Computed values

When TiNb3S4Se4 (P3m1, trigonal) (at 3 GPa) is calculated with HSE06+D3(BJ), the volume is 18.6 Å³/atom. We ran SevenNet-l3i5 (machine-learned potential) on Sr2AlTaO6 (P4/mmm, tetragonal) (started as P4/mmm (form 2)) and found that its volume is 12.4 Å³/atom. When MoSi4C5 (R3m, rhombohedral) (+1% biaxial strain in the (0001) plane) is calculated with MACE-MPA-0 (machine-learned potential), the volume is 11.1 Å³/atom. We ran HISS on CaPdGa2Ge (I4mm) and found that its volume is 19.0 Å³/atom.